Simulation summary

- tetragonal Sr3Cu2Sc2O5S2 in I4/mmm: revTPSS E_form -2.45 eV/atom
- Li(H2SeO3)(HSeO3) in Pc: PBE+D3 E_form -1.10 eV/atom [measured: formation enthalpy = -1371.7 kJ/mol (single crystal, 298.15 K, solution calorimetry)]
- CoP in Pnma: RPBE E_form -0.52 eV/atom [measured: formation enthalpy = -146 kJ/mol (298 K)]
- Ti4O7 in P-1: rVV10 E_form -3.19 eV/atom [measured: formation enthalpy = -3404.5 kJ/mol (single crystal, 298.15 K, 3rd law equilibria)]